Calculated properties

| crystal | space group | functional | absorption cross section per unit volume of a small sphere in water from 400 to 700 nm [μm²/μm³] | absorption cross section per unit volume of a small sphere in water from 700 to 1350 nm [μm²/μm³] |
|---|---|---|---|---|
| V5W2Mo4 | C2/m | r²SCAN | 10 | 4.0 |
| La₃Ni₇Au₂ | No. 166 | r²SCAN | 14 | 4.1 |
| Ag₃Po₂Cl₂ | No. 12 | r2SCAN+rVV10 | 11 | 12 |
| KLi₆RhO₆ | No. 166 | r²SCAN | 10 | 2.3 |
| Zr₂RhZn | No. 123 | r²SCAN | 17 | 5.1 |
| Mg₄Ag₃In₂ | No. 12 | r²SCAN | 10 | 2.2 |
| Li(O2)4 | R-3m | r2SCAN+rVV10 | 8.9 | 19 |
| SnSbTeSe₂ | No. 11 | r2SCAN+rVV10 | 7.2 | 3.3 |
| Mn₃Co₃Si₂ | No. 160 | r²SCAN | 9.5 | 4.4 |
| MgZr₂TaN₄ | No. 10 | r²SCAN | 46 | 4.2 |
| SrAg₂ZnAl | No. 44 | r²SCAN | 25 | 4.0 |
| CrMnCoGe | No. 216 | r²SCAN | 7.9 | 3.1 |
| Sc₄RhAu₂Zn | No. 166 | r²SCAN | 23 | 8.2 |
| MnNi₂PdN | No. 123 | r²SCAN | 18 | 6.1 |
| Y4Pd12Si | Im-3m | r²SCAN | 13 | 4.6 |
| Sc2PdAl6 | P-3m1 | r²SCAN | 14 | 4.4 |